Q: What does r2SCAN+rVV10 give for the reaction P(SiH3)3(g) + Cl* → P(SiH3)2* + SiH3Cl(g) (exchange with a surface group; the two bonds swap partners) at a surface Ge atom on chlorine-terminated Ge(110) surface (1.36 nm² cell) (remark: includes the strain of a crowded layer)?
A: The P–Ge distance for the bond formed in the reaction, in the product is 2.38 angstrom.